First-principles data

Within PW91, Ag3Co (Pmm2, No. 25) (uniaxial strain ∥ [100]: +1.5%) (remark: doubtful) is found to have a ⟨v_F⟩ of 2.559 10⁵ m/s.